At the HSE06 level, a Si dangling bond (backed by three N) near the interface of SiO2 on Si3N4 (model 2) (in the amorphous Si3N4, 5.4 Å away from interface 1) (remark: one site in one model; a metastable level; this method missed its lab check) shows an ε(+1/0) − E_VBM, a-Si3N4 of 1.80 eV, a depth of the (+1/0) defect level below the conduction band edge of amorphous Si3N4 of 2.64 eV, an ε(+1/0) − E_VBM, a-SiO2 of 4.56 eV and a depth of the (+1/0) defect level below the conduction band edge of amorphous SiO2 of 2.91 eV.